DFT results

Q: What does DFT (r2SCAN) give for intermetallic ZrNbW14 (space group Cmmm, orthorhombic)?
A: The electrons per atom (filled shells, Zr 4d) is 3.3, the band centre from the Fermi level (filled shells, Zr 4d) is -2.36 eV, the electrons per atom (filled shells, Nb 4d) is 4.2, the band centre from the Fermi level (filled shells, Nb 4d) is -2.50 eV, the electrons per atom (filled shells, W 5d) is 4.9 and the band centre from the Fermi level (filled shells, W 5d) is -2.86 eV.

Q: What does DFT (r2SCAN) give for Tl2Pd2O7 (space group Fd-3m)?
A: The electrons per atom (filled shells, Tl 6s) is 0.8, the band centre from the valence band top (filled shells, Tl 6s) is -5.32 eV, the electrons per atom (filled shells, Tl 6p) is 0.7, the band centre from the valence band top (filled shells, Tl 6p) is -3.22 eV, the electrons per atom (filled shells, Pd 4d) is 7.8 and the band centre from the valence band top (filled shells, Pd 4d) is -3.66 eV.

Task: estimate the DFT (r2SCAN) result for CaZn2F6 (calcium zinc fluoride) (space group P-31m, trigonal).
Answer: electrons per atom (filled shells, Zn 3d) 10, band centre from the valence band top (filled shells, Zn 3d) -2.66 eV, electrons per atom (filled shells, F 2p) 5.8 and band centre from the valence band top (filled shells, F 2p) -2.42 eV

Q: What does r²SCAN+rVV10 give for NbBa3P3O (space group Pnma, orthorhombic)?
A: The electrons per atom (filled shells, O 2p) is 4.9 and the band centre from the valence band top (filled shells, O 2p) is -4.38 eV.

Task: estimate the DFT (r2SCAN) result for intermetallic La2Au5Al5 (space group Pmmm, orthorhombic).
Answer: electrons per atom (filled shells, La 5d) 2.2, band centre from the Fermi level (filled shells, La 5d) -2.63 eV, electrons per atom (filled shells, La 4f) 0.2, band centre from the Fermi level (filled shells, La 4f) -2.19 eV, electrons per atom (filled shells, Au 5d) 9.6 and band centre from the Fermi level (filled shells, Au 5d) -5.47 eV

Task: estimate the DFT (r2SCAN) result for ordered YIn0.8Ga0.2 (space group P4/mmm, tetragonal).
Answer: electrons per atom (filled shells, Ga 4s) 1.2, band centre from the Fermi level (filled shells, Ga 4s) -6.56 eV, electrons per atom (filled shells, Ga 4p) 2.2 and band centre from the Fermi level (filled shells, Ga 4p) -2.23 eV

Q: What does DFT (r2SCAN) give for intermetallic ThCd2Pb (space group P4/mmm, tetragonal)?
A: The electrons per atom (filled shells, Th 6d) is 3.5, the band centre from the Fermi level (filled shells, Th 6d) is -2.00 eV, the electrons per atom (filled shells, Th 5f) is 0.4, the band centre from the Fermi level (filled shells, Th 5f) is -1.08 eV, the electrons per atom (filled shells, Cd 4d) is 9.9 and the band centre from the Fermi level (filled shells, Cd 4d) is -8.99 eV.

Q: What does DFT (r2SCAN) give for La5Au2Sb (lanthanum gold antimonide) (space group I4/mcm, tetragonal)?
A: The electrons per atom (filled shells, Sb 5s) is 1.5, the band centre from the Fermi level (filled shells, Sb 5s) is -9.45 eV, the electrons per atom (filled shells, Sb 5p) is 3.7 and the band centre from the Fermi level (filled shells, Sb 5p) is -2.77 eV.

Q: What does DFT (r2SCAN) give for intermetallic Ca3Ag2Sn4 (space group C2/m, monoclinic)?
A: The electrons per atom (filled shells, Ag 4d) is 9.8, the band centre from the Fermi level (filled shells, Ag 4d) is -5.03 eV, the electrons per atom (filled shells, Sn 5s) is 1.6, the band centre from the Fermi level (filled shells, Sn 5s) is -7.21 eV, the electrons per atom (filled shells, Sn 5p) is 3.4 and the band centre from the Fermi level (filled shells, Sn 5p) is -2.12 eV.

Q: What does DFT (r2SCAN) give for intermetallic Pd4PtSn (space group Cmmm, orthorhombic)?
A: The electrons per atom (filled shells, Sn 5p) is 2.4 and the band centre from the Fermi level (filled shells, Sn 5p) is -4.59 eV.

Q: What does DFT (r2SCAN) give for Sr2Pd3CuGe4 (strontium palladium copper germanide) (space group P-4m2, tetragonal)?
A: The electrons per atom (filled shells, Ge 4p) is 3.1 and the band centre from the Fermi level (filled shells, Ge 4p) is -2.93 eV.

Task: estimate the DFT (r2SCAN) result for rhombohedral yttrium oxyfluoride (space group R-3m, rhombohedral).
Answer: electrons per atom (filled shells, Y 4d) 1.1, band centre from the valence band top (filled shells, Y 4d) -2.43 eV, electrons per atom (filled shells, O 2p) 4.9, band centre from the valence band top (filled shells, O 2p) -1.11 eV, electrons per atom (filled shells, F 2p) 5.6 and band centre from the valence band top (filled shells, F 2p) -3.92 eV

Q: What does DFT (r2SCAN) give for intermetallic Zr13Bi3 (space group Amm2, orthorhombic)?
A: The electrons per atom (filled shells, Zr 4d) is 3.1, the band centre from the Fermi level (filled shells, Zr 4d) is -1.38 eV, the electrons per atom (filled shells, Bi 6s) is 1.6, the band centre from the Fermi level (filled shells, Bi 6s) is -11.66 eV, the electrons per atom (filled shells, Bi 6p) is 3.6 and the band centre from the Fermi level (filled shells, Bi 6p) is -3.49 eV.

Task: estimate the r²SCAN+U result for CsPb2NpCl8 (cesium lead neptunium chloride) (space group P-1, triclinic).
Answer: electrons per atom (filled shells, Cs 5p) 6.0, band centre from the valence band top (filled shells, Cs 5p) -7.60 eV, electrons per atom (filled shells, Pb 6s) 2.0, band centre from the valence band top (filled shells, Pb 6s) -7.30 eV, electrons per atom (filled shells, Pb 6p) 1.2 and electrons per atom (filled shells, Np 6d) 1.6

Q: What does DFT (r2SCAN) give for thallium titanyl phosphate (space group Pnna, orthorhombic)?
A: The electrons per atom (filled shells, Tl 6s) is 1.9, the band centre from the valence band top (filled shells, Tl 6s) is -2.63 eV, the electrons per atom (filled shells, Tl 6p) is 0.5, the band centre from the valence band top (filled shells, Tl 6p) is -3.43 eV, the electrons per atom (filled shells, Ti 3d) is 1.9 and the band centre from the valence band top (filled shells, Ti 3d) is -3.67 eV.

Task: estimate the DFT (r2SCAN) result for LaNi6In6 (space group Immm).
Answer: electrons per atom (filled shells, In 5s) 1.1, band centre from the Fermi level (filled shells, In 5s) -5.82 eV, electrons per atom (filled shells, In 5p) 2.2 and band centre from the Fermi level (filled shells, In 5p) -3.43 eV